Simulation summary

| formula | case | method | remark | ²⁷Al Fermi contact coupling A$_{iso}$ [MHz] | ²⁷Al anisotropic hyperfine constant b (A∥ = a + 2b) [MHz] |
|---|---|---|---|---|---|
| 2H-aluminium nitride | defect pair of an O-on-N substitution and a Li-on-Al substitution ($\mathrm{O_{N}}$–$\mathrm{Li_{Al}}$), charge +1, spin 1, about Cs symmetry, nucleus: Al with 4 N at 1.87 to 1.89 Å, 1.89 Å from the atom with the most spin, mean of 2 alike, the lower in isotropic coupling's size of 2 such | DD-PBE0 on HSE06 geometries | the isotropic part lacks core polarization | -12.8 | 0.67 |